{"compound": "low-density amorphous structure of InGaZnO₄ at 5.24 grams per cubic centimetre", "system": "O atom (bonded to 1 Ga and 2 Zn; 3.60 Å from the defect) at an O vacancy holding one H (charge -1; as H on metal; the missing O was bonded to 2 In and 2 Zn; nearest metals In at 1.5 Å, In at 2.1 Å, Zn at 2.5 Å, Zn at 2.6 Å and Ga at 3.9 Å)", "method": "LAK on r²SCAN geometries", "remark": "such values missed their lab check; a learned potential made the glass; metals trap two of the electrons, and in HSE06 such forms are almost never as stable as charge +1", "C_Q (e²qQ/h) of ¹⁷O [MHz]": 4.66}
{"compound": "aniline adsorbed on hydroxylated monoclinic HfO2(-111), with 2.3 terminal OH and 2.3 bridging OH per nm²", "system": "coverage 0.76 per nm², intact", "method": "r²SCAN+rVV10", "minimum N-Hf distance between adsorbate N and surface Hf [Å]": 2.41, "shortest hydrogen bond donated by the adsorbate's N-H group, H···O distance [Å]": 1.93, "largest adsorption-induced change in C-N bond length [Å]": 0.026, "largest adsorption-induced change in N-H bond length [Å]": 0.022}
{"compound": "alpha-quartz SiO₂", "system": "B_Si defect, lowest-energy structure taken separately for each charge", "method": "DD-r²SCAN", "remark": "not checked against measurements", "relaxation volume in charge state 0 [Å3]": -6.0}
{"compound": "diamond cubic Si", "space_group": "Fd-3m", "system": "N migration by the interstitial mechanism, path: the lowest for long-range travel, charge -1", "method": "HSE", "remark": "the same calculation in r2SCAN missed its lab check", "volume of migration, defined as +∂E_m/∂p [Å3]": -8.2, "strain derivative of the migration barrier for biaxial strain in the (001) plane (tensile positive), minimum over orientations [meV/%]": -44, "maximum ∂E_m/∂ε_biax over orientations, (001) plane, tensile strain positive [meV/%]": 279, "(∂E_m/∂ε)_min over orientations, uniaxial stress along [110], tension positive [meV/%]": -21, "upper limit over orientations of the slope of hopping barrier versus tensile strain, uniaxial loading along [110] [meV/%]": 207}
{"compound": "amorphous In-Ga mixed oxide with a molar In-to-Ga ratio of 2:1", "system": "In atom (bonded to 6 O; 2.38 Å from the defect) at interstitial H (charge +1; as a hydroxyl; nearest metals In at 2.4 Å, In at 2.6 Å, In at 2.7 Å, In at 2.7 Å and Ga at 2.9 Å)", "method": "r²SCAN", "remark": "not checked against measurements; a learned potential made the glass; without the cell's charged background, about 0.2 eV higher per unit of positive charge; with the core hole its sign may differ", "initial-state ΔBE(In 1s) vs. the In mean in the defect-free film [eV]": 0.46, "In 1s binding energy shift in the initial-state approximation, relative to the same atom without the defect [eV]": 0.31}
{"compound": "substitutional hydrogen on an oxygen site, H_O, in amorphous indium gallium zinc oxide (In:Ga:Zn = 1:4:1)", "system": "mean across sites", "method": "DD-PBE0", "remark": "a learned potential made the glass; not checked against measurements", "reaction energy per H atom for vacancy filling by H₂ gas (negative if favourable), vacancy charge 0 empty and +1 filled, E_F at the conduction band minimum [eV]": 0.29, "reaction energy per H atom for vacancy filling by H₂ gas (negative if favourable), vacancy charge +2 empty and +1 filled, E_F at the conduction band minimum [eV]": -1.34}
{"compound": "amorphous Ga-Zn mixed oxide with a molar Ga-to-Zn ratio of 1:1", "system": "O atom (bonded to 2 Ga and 2 Zn at 1.85 to 2.46 Å), quenched sample no. 1, free of defects", "method": "HSE06 on r²SCAN geometries", "remark": "such values missed their lab check; a learned potential made the glass", "C_Q (e²qQ/h) of ¹⁷O [MHz]": -3.11}
{"compound": "NH/Ru(0001), clean surface", "system": "non-dissociative adsorption, θ = 0.99 nm⁻²", "method": "vdW-DF2", "minimum N-Ru distance between adsorbate N and surface Ru [Å]": 2.06}
{"compound": "third intermediate in the aqueous cleavage of the Si-O bond of SiF3-OSi(NH2)3 (a cluster model of silicon oxynitride) by HF with H3O⁺", "system": "3 further explicit waters, etchant at 1 mol/L, its parts already together, associative path; at this point: adduct", "method": "ωB97M-V/SMD//B3LYP-D4", "Wiberg bond index (WBI) for the Si-O bond to the departing group": 0.47, "IAO charge on the central Si atom [e]": 1.96, "q_IAO(leaving O) [e]": -0.99}
{"compound": "amorphous Ta₂O₅ with 4.7 OH/nm²", "system": "H2O adsorbed on a full inhibitor layer of trimethoxy(propyl)silane (bound by Si(nPr)(OMe)3 + H* → SiC5H13O2* + CH4O; 1.6 per nm²), 1.27 nm² supercell, gas pressure 10 Pa", "method": "transition-state theory on r²SCAN+rVV10", "remark": "this method missed its lab check on layers' densities and losses; one patch of a glass that a learned potential made; the slab has a lower form", "log10 of the equilibrium fractional coverage of the molecular (non-dissociated) precursor state at 250 °C, ignoring its reactions": -6.4}
{"compound": "α-AlF3(01-12) with one added AlF3 unit", "system": "reaction Al(NMe2)* + 2 F* → AlF2(NMe2)(g) at the added Al atom (originally bonded to 5 F), 1.92 nm² cell", "method": "HSE06-D3(BJ)//r²SCAN+rVV10", "remark": "not checked against measurements", "energy required for desorption of the etch product [eV]": 3.71}
{"compound": "amorphous phase of In-Ga-Zn-O with 3:2:1 cation stoichiometry", "system": "In atom (bonded to 5 O at 2.08 to 2.19 Å), quenched sample no. 1, free of defects", "method": "LAK on r²SCAN geometries", "remark": "such values missed their lab check, which had only other elements; a learned potential made the glass", "¹¹⁵In nuclear quadrupole coupling constant (C_Q) [MHz]": 185}
{"compound": "regular Hf-O bond near the interface of HfO2 on Si(001)", "system": "1.7 Å into the amorphous HfO2 from interface 1, the upper (001) face of Si against HfO2, total charge 0, reaction: among the atoms of Hf-O + H2, a step that breaks Si-O and H-H and forms Si-H, O-Hf and O-H", "method": "HISS", "remark": "one path at one site in one model; a more direct path may be much lower; an end point may not be fully relaxed; more than one step, with one saddle converged; not checked against measurements", "reverse reaction barrier [eV]": 1.14}
{"compound": "amorphous phase of In-Ga-Zn-O with 2:1:1 cation stoichiometry", "system": "O atom (neighbours Ga at 1.89 Å (which has 3 O), Zn at 1.98 Å (4 O), In at 2.09 Å (5 O); 2.6 Å from the defect) at an O vacancy (charge 0; the missing O was bonded to 2 In and 1 Ga; nearest metals Ga at 1.6 Å, In at 1.7 Å, In at 2.2 Å, Zn at 3.8 Å and In at 3.9 Å)", "method": "r²SCAN", "remark": "such values missed their lab check; a learned potential made the glass", "C_Q (e²qQ/h) of ¹⁷O [MHz]": 5.88, "asymmetry parameter of the nuclear quadrupole interaction": 0.64}
{"compound": "gas-phase ion-pair formation e⁻ + Al(SiMe3)Cl2 → Al(SiMe3)Cl⁺ (rearranged) + Cl⁻ + e⁻", "method": "r²SCAN-D4//ωB97X-D3(BJ)", "remark": "not checked against measurements", "0 K thermochemical threshold energy [eV]": 7.65}
{"compound": "reaction Mo((CH3)3CN)2* → Mo(CH3C(CH2)(CH3)N)((CH3)3CN)* + H* on Mo(321)", "method": "r²SCAN+rVV10//rev-vdW-DF2", "remark": "the same calculation in rev-vdW-DF2 missed its lab check", "activation barrier relative to the adsorbed reactant [eV]": 0.53}
{"compound": "2H-MoSe₂", "space_group": "P6₃/mmc, no. 194", "system": "Cᵢ defect", "method": "r²SCAN+rVV10 with HSE06 band edges", "remark": "a lower state may be missing", "(0/-1) thermodynamic transition level above the valence band edge [eV]": 0.78, "(0/-1) thermodynamic transition level below the conduction band edge [eV]": 0.62}
{"compound": "wurtzite-type Al₀.₆₇Sc₀.₃₃N doped with silicon on 8.33% of the cation sites and carbon on 8.33% of the anion sites", "system": "zero stress, one Al₂₈Sc₁₆Si₄C₄N₄₄ special quasirandom structure (SQS)", "method": "HSE", "remark": "this method missed its lab check", "calculated electronic band gap (counting any defect levels) [eV]": 3.1}
{"compound": "greenockite (CdS)", "system": "Coᵢ defect", "method": "HSE", "Co–S nearest-neighbour bond length for charge +2 [Å]": 2.30, "Co–S nearest-neighbour bond length for charge +1 [Å]": 2.31}
{"compound": "gaseous SiH2(nPr)", "system": "name: dihydrido(propyl)silicon", "method": "r²SCAN-D4//ωB97X-D3(BJ)", "remark": "not checked against measurements", "vertical IE [eV]": 8.06, "IE_ad [eV]": 7.05, "VEA [eV]": 0.55, "vertical detachment energy of the anion [eV]": 1.54}
{"compound": "ScF3(100) at its fivefold site", "system": "reaction ScI2* + F* + HI(g) → ScI3* + HF(g) at a top Sc atom (originally bonded to 5 F), 1.62 nm² cell", "method": "r²SCAN+rVV10", "remark": "not checked against measurements; a state may be metastable", "ΔE_uptake of the ligand [eV]": 1.31}
{"compound": "H₂O₂ on 4H-SiC(0001) terminated by one OH group per surface Si atom", "system": "non-dissociative adsorption, θ = 1.02 nm⁻²", "method": "r²SCAN+rVV10", "remark": "not checked against measurements; an idealized termination", "E_ads (negative for stable adsorption) [eV]": -0.57}
{"compound": "anatase-phase TiO₂ in which 1 La and 1 Sb replace Ti atoms in a cell of 8 formula units", "system": "fully optimized lattice, most stable atomic arrangement found", "method": "HSE06 on r²SCAN+rVV10 geometries", "remark": "the same calculation in r2SCAN+rVV10 missed its lab check; the rutile cell is partly reconstructed; functionals give different forms of the rutile cell; these methods wrongly put other TiO2 phases below rutile", "E_rel (rutile reference) [meV per formula unit]": -94.4}
{"compound": "complex formation equilibrium [La(H₂O)₉]³⁺ + C₆H₄O₂²⁻ ⇄ [La(C₆H₄O₂)(H₂O)₆]⁺ + 3 H₂O in aqueous medium", "system": "ligand, in any protonation state: catecholate", "method": "ωB97M-V/SMD//B3LYP-D4 with 12 explicit outer waters", "remark": "this method missed its lab check; the method's mean absolute error on like measurements is 1.8 log units", "log K for binding at 25 °C": 11.8, "standard reaction Gibbs energy at 25 °C [kJ/mol]": -67.2}
{"compound": "amorphous Ga-Zn mixed oxide with a molar Ga-to-Zn ratio of 2:1", "system": "O atom (of a hydroxyl; neighbours Ga at 1.90 Å (which has 4 O), Zn at 1.99 Å (4 O), Zn at 2.19 Å (4 O); H at 1.005 Å; 1.01 Å from the defect) at interstitial H (charge -1; as a hydroxyl; nearest metals Ga at 2.4 Å, Zn at 2.4 Å, Ga at 2.7 Å, Ga at 2.9 Å and Ga at 2.9 Å)", "method": "r²SCAN", "remark": "such values missed their lab check; a learned potential made the glass; metals trap two of the electrons, and in HSE06 such forms are almost never as stable as charge +1; includes a lasting rearrangement of the glass", "C_Q (e²qQ/h) of ¹⁷O [MHz]": -4.08, "asymmetry parameter of the nuclear quadrupole interaction": 0.85}
{"compound": "reaction of OH⁻ with Ge(OSiH₃)₃-SiH₃ in water, breaking the Ge–Si bond (cluster model of native-oxide-covered SiGe)", "system": "associative attack at 1 molar etchant, with 3 more water molecules included explicitly", "method": "PBE0-D3(BJ)/SMD//B3LYP-D4", "remark": "this method missed its lab check", "reactant-complex free energy at 25 °C, referenced to the free reactants [kJ/mol]": 39.2, "Gibbs free energy of the first intermediate (adduct) relative to the separated reactants at 25 °C [kJ/mol]": -4.1, "Gibbs energy of the Ge–Si cleavage transition state (TS2) at 25 °C measured from the reactants at infinite separation [kJ/mol]": 94.9, "second-intermediate free energy referenced to the free reactants (bond broken, entering group bonded to the centre, 25 °C) [kJ/mol]": 90.1, "G_rel of the 3rd TS (H transfer, T = 25 °C, zero at separated reactants) [kJ/mol]": 86.9, "G(product complex) − G(separated reactants) at 25 °C [kJ/mol]": -28.7}
{"compound": "a-WO₃ with 4.1 OH/nm² (W native oxide model)", "system": "reaction Mo(C6H6)2 → Mo(C6H6)* + C6H6, 1.46 nm² supercell, gas pressure 10 Pa", "method": "transition-state theory on optB88-vdW//r²SCAN+rVV10", "remark": "r2SCAN+rVV10 missed its lab check on sticking probabilities; a lower path may exist; an electron probably moves on adsorption; an upper limit; from a constrained structure, not a true saddle; may be too low, as electrons probably enter the slab's coarsely sampled conduction band; one patch of a glass that a learned potential made; the adsorbed molecule is an ion; with estimated vibrations", "Arrhenius activation energy for reaction from the adsorbed state (250 °C) [eV]": 0.99, "log10 of the rate constant from the adsorbed state in s⁻¹ at 250 °C": 2.8}
{"compound": "sixth transition state in the aqueous cleavage of the Si-N bond of Si(NH2)3-NHSiH3 (a cluster model of silicon nitride) by H3PO4 with H3O⁺", "system": "3 further explicit waters, etchant at 1 mol/L, its parts already together, associative path; at this point: Si-N breaks", "method": "B3LYP-D4/C-PCM", "Si(central)–N(leaving) bond length [Å]": 3.002, "imaginary frequency magnitude [cm-1]": 75}
{"compound": "tetragonal rutile SnO₂", "system": "Hᵢ-V_Sn associate, charge -2, spin 1/2, about C1 symmetry, nucleus: Sn with 6 O at 1.94 to 2.13 Å, 2.1 Å from the atom with the most spin", "method": "HSE", "remark": "the isotropic part lacks core polarization", "Fermi contact term of the ¹¹⁹Sn hyperfine interaction [MHz]": 156, "A_dip(¹¹⁹Sn) (A∥ = A_iso + 2A_dip) [MHz]": 6.14}
{"compound": "rhombohedral BaTiO₃", "system": "In_Ba defect", "method": "DD-RSH-CAM", "remark": "a charge may not be stable; this method missed its lab check", "(+1/0) thermodynamic transition level above the valence band edge [eV]": 3.37, "(+1/0) thermodynamic transition level below the conduction band edge [eV]": 1.94, "(0/-1) thermodynamic transition level above the valence band edge [eV]": 3.51, "(0/-1) thermodynamic transition level below the conduction band edge [eV]": 1.79}
{"compound": "conversion of adsorbed CCCH₂O and adsorbed oxygen into adsorbed CCCHO and adsorbed OH on Cu(111)", "method": "r²SCAN+rVV10//rev-vdW-DF2", "remark": "the same calculation in rev-vdW-DF2 missed its lab check", "activation barrier from reactants adsorbed at infinite separation [eV]": 0.92}
{"compound": "gaseous Co(CH3C(O)CHC(CH2)O)(acac)", "system": "acac: acetylacetonate", "method": "ωB97M-V//ωB97X-D3(BJ)", "ground-state spin multiplicity": 5}